Calculated properties

| crystal | case | theory | remark | Ga 2p3/2 chemical shift referenced to the substrate's own Ga 2p3/2 line [eV] | Ga 2p3/2 initial-state shift vs. the substrate line [eV] | final-state component of the Ga 2p3/2 CLS (referenced to the substrate line) [eV] |
|---|---|---|---|---|---|---|
| bare β-Ga2O3(010) | surface Ga atom (bonded to 3 O, and to N of the adsorbate; level with the adsorbate-free surface's top heavy atom; one of 2 alike) beside the adsorbed product of the step Hf(NMe2)4 → Hf(NMe2)3* + NMe2*, coverage 0.73 per nm² | r²SCAN ΔSCF on r²SCAN+rVV10 geometries | its lab check passed, but had no case like this; the surface is metastable, as it has a lower form; the product may have lower forms | -0.35 | -0.22 | -0.13 |